{"compound": "trigonal MgCd4Zn3S8", "space_group": "P3m1", "method": "DFT-r2SCAN", "ΔE_f [eV atom⁻¹]": -0.94}
{"compound": "monoclinic Hf9Se2S16", "space_group": "C2/m", "system": "dopants close together", "method": "HSE06+D3", "closest separation of the Se atom pair [angstrom]": 3.583}
{"compound": "orthorhombic GeSi2(001) slab", "space_group": "Pmna", "system": "H-terminated 8.3 Å slab", "method": "N12", "computed band-gap energy [eV]": 1.32}
{"compound": "rhombohedral In4NAs2Sb", "space_group": "R3m", "system": "neutral indium antisite on the arsenic site (In(As)) (site 1 of 2), 32-atom supercell, referenced to the pure elements", "method": "DFT-r2SCAN", "defect formation enthalpy ΔH_f [eV]": 2.01}
{"compound": "orthorhombic Ni8AgCu4Sn3", "space_group": "Pmmm", "system": "manganese incorporated on the nickel sublattice (Mn(Ni)) (next to 2 Ag, 4 Cu, 4 Ni and 2 Sn), 1-in-16 replacement", "method": "DFT-PBEsol", "DOS near E_F (about ±0.4 eV) [states/eV per atom]": 0.514, "near-E_F spin polarization [%]": -8.76, "M_tot per cell [μ_B]": 3.188, "maximum spin magnetic moment on a single atom [μ_B]": 3.331}
{"compound": "rhombohedral CsLi2BiBr6", "space_group": "R-3", "system": "titanium incorporated on the bismuth sublattice (Ti(Bi)), 1-in-4 replacement", "method": "DFT-HSE06", "remark": "doubtful", "computed largest gap near E_F [eV]": 2.791}
{"compound": "tetragonal SrIrGe3", "space_group": "I4mm", "method": "r2SCAN+SOC", "DOS near E_F (about ±0.4 eV) [states/eV per atom]": 0.353}
{"compound": "hexagonal Pd3Ag(0001) slab", "space_group": "P63/mmc", "system": "t_film = 9.1 Å", "method": "DFT-r2SCAN", "DOS near E_F (about ±0.2 eV) [states/eV per atom]": 1.204}
{"compound": "trigonal NaMgCuF6(11-20) slab", "space_group": "P312", "system": "t_film = 7.7 Å", "method": "HISS", "remark": "doubtful: the run may have ended in a false, metastable or unconverged electronic or spin state", "ionization energy [eV]": 10.64}
{"compound": "1T-PtSe2", "space_group": "P-3m1", "system": "Sc substituting for Pt, 1 in 9", "method": "rev-vdW-DF2", "remark": "doubtful: it includes the strain energy of another functional's geometry", "energy of substitution [eV]": -2.46}
{"compound": "rhombohedral Ta2W2Mo", "space_group": "R-3m", "method": "DFT-r2SCAN", "length of lattice vector a [angstrom]": 4.549, "lattice constant c [angstrom]": 13.83, "ρ_calc [g/cm^3]": 16.59, "avg. NN distance r_NN [angstrom]": 2.759, "minimum interatomic distance [angstrom]": 2.741}
{"compound": "trigonal beryllium selenide", "space_group": "P-3m1", "system": "sulfur incorporated on the selenium sublattice (S(Se)), 1-in-18 replacement", "method": "rVV10", "energy of substitution [eV]": -0.75}
{"compound": "tetragonal Ba2CuBiO6", "space_group": "I4/mmm", "system": "gold incorporated on the copper sublattice (Au(Cu)), 1-in-4 replacement", "method": "DFT-r2SCAN", "computed HOMO-LUMO gap [eV]": 0.101}
{"compound": "tetragonal Sn3PbSSeTe2", "space_group": "I4mm", "method": "DFT-r2SCAN", "remark": "doubtful: it includes the strain energy of another functional's geometry", "mixing enthalpy with respect to P4mm Pb4SSeTe2 and P4mm Sn4SSeTe2 [meV/atom]": 2.404}
{"compound": "hexagonal Ni6HfGe4", "space_group": "P-6m2", "system": "copper incorporated on the nickel sublattice (Cu(Ni)) (11-fold site), 1-in-18 replacement", "method": "DFT-r2SCAN", "DOS near E_F (about ±0.4 eV) [states/eV per atom]": 0.470}
{"compound": "NbV2Ga2", "space_group": "C2/m", "system": "(001) surface, 4.8 Å film", "method": "DFT-r2SCAN", "γ_surf [J m-2]": 2.05}